First-principles data

LDA gives a sheet of MnSeTe (two layers, turned 180°, Se over Se) a DOS within ~0.2 eV of E_F of 0.598 states/eV per atom, a spin polarisation in the vicinity of the Fermi level of -17.58 % and a max. atomic spin moment m_s of 2.911 Bohr magnetons.